Simulation summary

transition-state theory on r2SCAN+rVV10 predicts that the reaction Ta(NtBu)(NMe2)3 → Ta(NtBu)(NMe2)2* + NMe2* (Ta(NtBu)(NMe2)3 = (tert-butylimido)tris(dimethylamido)tantalum) at a full inhibitor layer of butanethiol (bound by BuSH → C4H9S* + ½ H2; 6.1 per nm²), less one molecule per cell, on bare W(110) (1.48 nm² cell, gas at 10 Pa) (remark: not checked against measurements; from a constrained structure, not a true saddle; the reference layer relaxed to a lower form; with estimated vibrations) has a log10(A / s⁻¹) for the reaction from the adsorbed state at 250 °C of 9.1 and a decadic logarithm of the rate coefficient in s⁻¹ for reaction out of the adsorbed state at 250 °C of -49.6. transition-state theory on r2SCAN+rVV10 gives the reaction [C6H6N]* + TiI4 → I* + [C6H6N]TiI3 at a full inhibitor layer of aniline (bound by aniline → C6H6N* + ½ H2; 5.4 per nm²), less one molecule per cell, on Cu (111), bare (1.48 nm² cell, gas at 10 Pa) (remark: not checked against measurements; a lower path may exist; from a constrained structure, not a true saddle; with estimated vibrations) a log10(A / s⁻¹) for the reaction from the adsorbed state at 400 °C of 13.1 and a decadic logarithm of the rate coefficient in s⁻¹ for reaction out of the adsorbed state at 400 °C of -4.3. transition-state theory on r2SCAN+rVV10 predicts that the reaction O-[C3H9Si]* + InCp → O-In* + [C3H9Si]C5H5 (InCp = (cyclopentadienyl)indium) at a full inhibitor layer of (dimethylamino)trimethylsilane (bound by SiMe3(NMe2) + H* → SiC3H9* + C2H7N; 2.5 per nm²) on amorphous HfO₂ with 6.7 OH/nm² (1.19 nm² cell, gas at 10 Pa) (remark: not checked against measurements; a higher saddle may lie on the way; from a constrained structure, not a true saddle; one patch of a glass that a learned potential made; with estimated vibrations) has a log10(A / s⁻¹) for the reaction from the adsorbed state at 250 °C of 12.5 and a decadic logarithm of the rate coefficient in s⁻¹ for reaction out of the adsorbed state at 250 °C of -13.0. transition-state theory on r2SCAN+rVV10 predicts that the reaction [C4H10Si]H* + MoO2Cl2 → [C4H10Si]MoO2Cl* + HCl at a full inhibitor layer of butylsilane (bound by SiH3(nBu) → SiC4H11* + ½ H2; 5.6 per nm²) on clean TiN(100) (1.78 nm² cell, gas at 10 Pa) (remark: not checked against measurements; from a constrained structure, not a true saddle; the reference layer relaxed to a lower form; the top may be a constrained point on the way into the layer; with estimated vibrations) has a log10(A / s⁻¹) for the reaction from the adsorbed state at 400 °C of 12.2 and a decadic logarithm of the rate coefficient in s⁻¹ for reaction out of the adsorbed state at 400 °C of -10.5. transition-state theory on r2SCAN+rVV10 gives the reaction Ru(tmm)(CO)3 → Ru(tmm)(CO)2* + CO* (Ru(tmm)(CO)3 = tricarbonyl(trimethylenemethane)ruthenium) at a full inhibitor layer of (tert-butyl)(dimethylamino)dimethylsilane (bound by SiMe2(tBu)(NMe2) → SiC8H20N* + ½ H2; 1.9 per nm²) on bare Ru(0001) (1.57 nm² cell, gas at 10 Pa) (remark: not checked against measurements; from a constrained structure, not a true saddle; the inhibitors move aside, over an unknown barrier; the rate leaves out the wait in a deeper state, so may be far too fast; the top may be a constrained point on the way into the layer; with estimated vibrations) a log10(A / s⁻¹) for the reaction from the adsorbed state at 250 °C of 12.1 and a decadic logarithm of the rate coefficient in s⁻¹ for reaction out of the adsorbed state at 250 °C of -2.1.